DFT results

## the gas-phase dissociation InH2Br⁻ → InH2⁻ + Br
ωB97M-V//ωB97X-D3(BJ) results
remark: not checked against measurements
energy of dissociation at 0 K: 3.37 eV